{"formula": "dimerized Si(100) (2×1) fully covered by NH2/H pairs, one per dimer, with the NH2 groups in line along one side of the row", "xc": "r2SCAN ΔSCF on r2SCAN+rVV10 geometries", "core-level Si 2p3/2 binding energy (interior line, about 6 Å deep, from the vacuum level, calibrated to one measured line) [eV]": 103.25}